Calculated properties

RPBE predicts that a 5-atom Co cluster on Cu(100) (unreacted with the surface) (remark: the same calculation in r2SCAN+rVV10 missed its lab check) has an energy of the heaped or upright form less the flat-lying form of -0.32 eV.

r²SCAN predicts that N segregant at the coincidence interface between Cu(111) and β-Si3N4(0001) (on the most open Cu position, 1 solute per 0.50 nm², 9:1 surface-cell ratio, 0° in-plane rotation, Si3N4 under -0.3% and -0.3% strain) (remark: not checked against measurements; an idealized interface, with no sites tried inside the Si3N4) has a segregation energy from an interstitial site in bulk Cu (negative if bound) of 0.36 eV.